formula, symmetry, system, functional, configurational energy relative to the ordered I4mm structure containing 60% unlike pairs [meV atom⁻¹]
Pb5S2Se2Te, I4mm, "I4mm ordering, 40% unlike pairs", PET-OMAD-S (machine-learned potential), 4.917